Calculated properties

Crystal  Symmetry  Case  Theory  Remark  Result
orthorhombic Hg₃SeS₂  Cmc2₁, #36  free holes  r2SCAN+SOC  The undoped crystal's own electrons and holes change the coefficient by 10 μV/K or more up to 10¹⁹ per cm³ at 300 K, up to 10²⁰ at 600 K and up to 10²⁰ at 900 K, and the second set's often at heavier doping and lower temperature too. Those values, of which some even have their sign reversed, hang on the gap, and on giving electrons and holes the same relaxation time. r2SCAN can close a real gap. HSE06 gives these bands a gap of 0.23 eV  Seebeck coefficient at 900 K (doping 1e+18 per cm³) -56 μV/K; Seebeck coefficient at 900 K (doping 1e+19 per cm³) -32 μV/K; Seebeck coefficient at 900 K (doping 1e+20 per cm³) 162 μV/K; Seebeck coefficient at 900 K (doping 1e+21 per cm³) 131 μV/K
trigonal Ca(SCN)₂·4H₂O  P3₂21, #154  -  r2SCAN and r2SCAN+rVV10  signs depend on the cell's orientation  Pockels coefficient (r11) -0.61 pm/V; Pockels coefficient (r41) -0.57 pm/V
tetragonal AgAl₅Se₈  P4̄2m, #111  -  r2SCAN+rVV10 and r2SCAN  -  mean longitudinal polar phonon 37 meV
CuAu-ordered InGaP₂  P4̄m2, #115  600 K  DFT-r2SCAN  -  lattice thermal conductivity (a) 24 W/(m K); lattice thermal conductivity (b) 24 W/(m K); lattice thermal conductivity (c) 20 W/(m K)
Al2WO6  P42/mnm  Al 2p core level, reference: aluminium, in space group 225  DFT-r2SCAN  -  binding energy from the valence band top 72.52 eV; binding energy shift -0.18 eV; initial state part of the shift -2.26 eV; screening part of the shift 2.08 eV
Ca2Bi  I4/mmm  -  r2SCAN+rVV10  -  mean phonon frequency 121 cm-1; Debye temperature of the mean phonon frequency 232 K; widest phonon gap 0 cm-1; zero point energy 22.4 meV/atom; isochoric specific heat at 298 K 0.250 J/(g K)
monoclinic LaPSe₄  P2₁/m, #11  -  r2SCAN+rVV10  has imaginary modes; without LO-TO splitting  highest zone-center phonon 473 cm-1
monoclinic Sr₂P₂Se₆  P2₁/c, #14  -  r2SCAN+rVV10  -  rms displacement along one axis at 0 K (Sr) 0.048 Å; rms displacement along one axis at 0 K (P) 0.047 Å; rms displacement along one axis at 0 K (Se) 0.047 Å